DFT results

Q: What does r²SCAN+rVV10//rev-vdW-DF2 give for the reaction 3 AlH3(N(CH3)3)(g) + 2 MoOF4(g) → Mo(s) + MoO2F2(g) + 3 AlHF2(g) + 3 N(CH3)3(g) + 3 H2(g) (remark: this method missed its lab check, putting depositions too far uphill)?
A: The electronic reaction energy is -4.15 eV, the reaction free energy with each gas at 1 bar (200 °C) is -7.79 eV, the reaction free energy with each gas at 1 bar (300 °C) is -8.48 eV and the reaction free energy with each gas at 1 bar (400 °C) is -9.18 eV.

Q: What does rev-vdW-DF2 give for the reaction Ru(PhEt)(chd)(g) + 5 CH3CH(CH3)OH(g) → Ru(s) + 5 CH3C(CH3)O(g) + 7 C2H4(g) (PhEt: ethylbenzene, chd: 1,3-cyclohexadiene) (remark: this method missed its lab check, putting depositions too far uphill)?
A: The electronic reaction energy is 5.30 eV, the reaction free energy with each gas at 1 bar (200 °C) is -0.79 eV, the reaction free energy with each gas at 1 bar (300 °C) is -1.90 eV and the reaction free energy with each gas at 1 bar (400 °C) is -3.00 eV.